## wurtzite ZnO in P63mc, Cu on Zn's site next to In on Zn's site, charge +1, spin 1/2, about C1 symmetry, nucleus: Cu with 4 O at 1.91 to 2.14 Å, part of the defect and with the most spin
DD-PBE0 on HSE06 geometries results
remark: transition-metal guests' couplings missed their lab check; much of the isotropic part may be the PAW potential's error; the orbital term is left out, and may be large
isotropic ⁶³Cu HFCC: -214 MHz

## monoclinic hafnium(IV) oxide, pair made of calcium incorporated on the hafnium sublattice and a copper interstitial defect, charge +2, spin 1/2, about C1 symmetry, nucleus: Cu with 4 O at 1.80 to 1.83 Å, 1 Ca at 2.56 Å and 1 Hf at 2.60 Å, part of the defect, 3.86 Å from the atom with the most spin
HSE results
remark: transition-metal guests' couplings missed their lab check
isotropic ⁶³Cu HFCC: -2.26 MHz
dipolar ⁶³Cu hyperfine coupling A_dip (A∥ = A_iso + 2A_dip): 0.29 MHz